| formula | space group | method | result |
|---|---|---|---|
| tetragonal Pt₄AlSi | No. 123 | r2SCAN | density 14.78 g/cm³; energy above competing phases -23 meV/atom; cohesive energy 6.02 eV/atom; states at Fermi level 0.14 per eV per atom |
| hexagonal Ta₂Pb₁₃Sn₂Se₃ | No. 187 | r2SCAN | density 10.39 g/cm³; energy above competing phases 50 meV/atom; cohesive energy 3.51 eV/atom; states at Fermi level 0.48 per eV per atom |
| kuznetsovite (Hg₃(AsO₄)Cl) | - | r2SCAN | density 8.50 g/cm³; energy above competing phases -12 meV/atom; cohesive energy 2.75 eV/atom |
| orthorhombic NiMnCl₄ | No. 18 | r2SCAN+U+rVV10 | density 3.46 g/cm³; energy above competing phases 42 meV/atom |